Simulation summary

## intermetallic WNi6Zn in No. 123
PBEsol results
N(E) within ~0.2 eV of E_F: 0.268 states/eV per atom

## LuAgSn in P63mc, on the lattice of ScAgSn
HSE06 results
N(E) within ~0.2 eV of E_F: 0.112 states/eV per atom

## alpha-VIr, [010] axis strained uniaxially by +2.4%
PBEsol results
N(E) within ~0.2 eV of E_F: 0.722 states/eV per atom
Fermi velocity averaged over the Fermi surface: 2.596 10⁵ m/s
ΔE vs. the undeformed cell: 6.092 meV atom⁻¹
uniaxial stress (tension positive): 6.047 GPa

## AuZnGe in F-43m
LDA results
N(E) within ~0.2 eV of E_F: 0.295 states/eV per atom
Fermi velocity averaged over the Fermi surface: 10.34 10⁵ m/s

## Y3AuCu2 in P4/mmm
optB88-vdW results
N(E) within ~0.2 eV of E_F: 0.599 states/eV per atom

## intermetallic Zn3Cu in No. 47
PBEsol results
N(E) within ~0.2 eV of E_F: 0.256 states/eV per atom
Fermi velocity averaged over the Fermi surface: 10.83 10⁵ m/s
direction-averaged Drude plasma frequency: 8.963 eV
⟨ρλ⟩ (orientational average): 8.178 10⁻¹⁶ Ω m²

## TaW2CN2 in No. 8
HSEsol results
N(E) within ~0.2 eV of E_F: 0.258 states/eV per atom

## NiInCu2 in I-4m2
HSE06 results
N(E) within ~0.2 eV of E_F: 0.317 states/eV per atom
Fermi velocity averaged over the Fermi surface: 10.44 10⁵ m/s

## intermetallic ZrTi2Ag in No. 123
HISS results
N(E) within ~0.2 eV of E_F: 0.686 states/eV per atom
Fermi velocity averaged over the Fermi surface: 2.750 10⁵ m/s

## Ti3VCN in No. 44
LDA results
N(E) within ~0.2 eV of E_F: 0.516 states/eV per atom

## ZrVB4 (zirconium vanadium boride) in No. 71
BEEF-vdW results
N(E) within ~0.2 eV of E_F: 0.400 states/eV per atom

## intermetallic Zr2PdAg3In2 in No. 115
LDA results
N(E) within ~0.2 eV of E_F: 0.282 states/eV per atom

## VCrIr3Mn3 in P-6m2
optB88-vdW results
N(E) within ~0.2 eV of E_F: 1.373 states/eV per atom

## NbSi (niobium silicide) in No. 62
LDA results
N(E) within ~0.2 eV of E_F: 0.573 states/eV per atom

## Sc3GeSe2 in No. 71
TM results
N(E) within ~0.2 eV of E_F: 0.326 states/eV per atom

## intermetallic Rh2PtNiAl4 in No. 166, sheared by +1.5% between the [1-100] and [0001] axes
HSE06 results
N(E) within ~0.2 eV of E_F: 0.388 states/eV per atom
ΔE vs. the undeformed cell: -1.195 meV atom⁻¹
tangential stress: -1.847 GPa

## Sn2TiSe4Te2 in C2/m, at 3 GPa
optB86b-vdW results
N(E) within ~0.2 eV of E_F: 0.416 states/eV per atom

## intermetallic Ti3TaRu4 in No. 123
EV93 results
N(E) within ~0.2 eV of E_F: 0.428 states/eV per atom

## HfCuAl5 in P4/mmm
r2SCAN results
N(E) within ~0.2 eV of E_F: 0.431 states/eV per atom

## VMoN (vanadium molybdenum nitride) in No. 129
PBEsol results
N(E) within ~0.2 eV of E_F: 0.552 states/eV per atom

## YRu2Ge2 (yttrium ruthenium germanide) in No. 139
HISS results
N(E) within ~0.2 eV of E_F: 0.316 states/eV per atom

## NiIr2 in P-3m1, on the lattice of RuIr2
optB88-vdW results
N(E) within ~0.2 eV of E_F: 1.477 states/eV per atom
Fermi velocity averaged over the Fermi surface: 3.551 10⁵ m/s
DOS spin polarization near E_F: -21.22 %
largest on-site spin moment: 0.402 μ_B

## SnGe6C in R3m
GAM results
N(E) within ~0.2 eV of E_F: 0.064 states/eV per atom

## intermetallic Fe2RuZn3 in No. 123, using the Fe2RuAl3 cell parameters
AM05 results
N(E) within ~0.2 eV of E_F: 0.891 states/eV per atom
DOS spin polarization near E_F: -52.98 %
largest on-site spin moment: 2.171 μ_B

## intermetallic Sc3TiIr4 in No. 123
WC results
N(E) within ~0.2 eV of E_F: 0.441 states/eV per atom

## intermetallic FePt2Ni in No. 123
optPBE-vdW results
N(E) within ~0.2 eV of E_F: 0.935 states/eV per atom
Fermi velocity averaged over the Fermi surface: 2.957 10⁵ m/s
DOS spin polarization near E_F: -60.24 %
largest on-site spin moment: 3.126 μ_B

## HfTaN2 (hafnium tantalum nitride) in No. 141
AM05 results
N(E) within ~0.2 eV of E_F: 0.382 states/eV per atom

## intermetallic CuZr2 in No. 12, at 5 GPa
HSE06 results
N(E) within ~0.2 eV of E_F: 0.684 states/eV per atom

## Al2RuGa3 in R-3m
LDA results
N(E) within ~0.2 eV of E_F: 0.485 states/eV per atom

## CrTiCN in R3m, at 7.5 GPa
HSE06 results
N(E) within ~0.2 eV of E_F: 0.135 states/eV per atom
DOS spin polarization near E_F: 39.19 %
largest on-site spin moment: 2.532 μ_B

## ScPt3Al2 in P4/mmm, on the lattice of ScIr3Al2
OFR2 results
N(E) within ~0.2 eV of E_F: 0.388 states/eV per atom

## intermetallic BaPtGaSn2 in No. 44
optB88-vdW results
N(E) within ~0.2 eV of E_F: 0.420 states/eV per atom